crystal; space group; functional; remark; result
HfTaNiP; P21/m; r2SCAN; -; "mass density 12.35 g/cc; atomization energy per atom 6.48 eV per atom; density of states at the Fermi level 0.63 per eV per atom"
Li2Pt; P6/mmm; r2SCAN; -; net magnetization 0.00 μ_B/atom
CaLaGaO4; Cmc21; r2SCAN, of the electrons alone, at long wavelengths; -; "refractive index 2.047; n_max − n_min 0.047"
RuZn3; Pm-3m; r2SCAN; -; "lowest zone-centre optical mode frequency 162 cm-1; highest zone-centre vibrational wavenumber excluding the longitudinal-optical (LO) shift 234 cm-1"
Ca₃Al₂Ge₄O₁₄; P321; a learned potential, harmonic, on a structure that the potential relaxed and DFT didn't; -; "lowest Γ-point optical phonon frequency from a machine-learned potential (negative if imaginary) 47 cm-1; ML-potential frequency of the top Gamma-point phonon excluding the LO shift 930 cm-1; lowest phonon frequency at cell-doubling wavevectors from a machine-learning potential (negative if imaginary) 71 cm-1; largest imaginary phonon frequency from a machine-learning potential (given as negative, 0 if none) 0 cm-1; phonon ω_max (MLIP) 940 cm-1; ⟨ωph⟩ (ML potential) 423 cm-1"
CsPbAsO4; C2; r2SCAN; without LO-TO splitting; highest Γ-point phonon frequency 814 cm-1
KMnAs; P4/nmm; r2SCAN+rVV10; -; "electron effective mass for density of states calculations 3.53 mₑ; minimum directional electron effective mass 1.30 mₑ; maximum directional electron effective mass 1.44 mₑ; interband spacing to the next-higher band at the electron band edge 0.28 eV; DOS effective mass md* for holes 2.83 mₑ; minimum eigenvalue of the hole effective-mass tensor 0.49 mₑ"
Zn₇Nb₂N₈; F4̄3m; PBEsol, quasi-harmonic to first order; -; "orientationally averaged linear TEC α at T = 300 K (GGA-PBEsol) 6.1 10⁻⁶/K; mean linear CTE (300–1000 K, PBEsol) 7.4 10⁻⁶/K; average Grüneisen parameter at 300 K (PBEsol) 1.14; PBEsol thermal pressure coefficient at 300 K 3.08 MPa/K"
BaCuSbSe₃; P2₁/m; a calculation of effective masses (r2SCAN on HSE06's structure, without spin-orbit coupling); -; "⟨mh*⟩ 1.28 mₑ; electron effective mass for density of states calculations 0.43 mₑ; minimum directional electron effective mass 0.14 mₑ; maximum directional electron effective mass 1.62 mₑ; interband spacing to the next-higher band at the electron band edge 0.73 eV; DOS effective mass md* for holes 3.55 mₑ"
Ra₂BiSbO₆; Fm3̄m; HSE06; -; mean atomic volume 16.1 Å3/atom
Li₆Cu₈Al₁₅; P3̄m1; r2SCAN; -; "mass density 4.03 g/cc; ΔE vs. competing phases 43 meV per atom; atomization energy per atom 3.46 eV per atom; density of states at the Fermi level 0.21 per eV per atom"
CdPO₃; P3̄1m; vdW-DF3-opt2; -; formation enthalpy -1.66 eV per atom
LaPdGe; Imm2; PBEsol, at 300 K with vibrations; -; atomic volume at 300 K with phonon contributions (PBEsol) 21.43 Å3/atom
beta-Zr₂O(PO₄)₂; -; r2SCAN, of the electrons alone, at long wavelengths; -; "refractive index 1.816; n_max − n_min 0.149"
Ba2LaAg5S6; C2/m; HSE06; -; computed band-gap energy 2.25 eV
BiTe₂O₅Cl; P4/mmm; r2SCAN+rVV10; -; formation enthalpy -1.10 eV per atom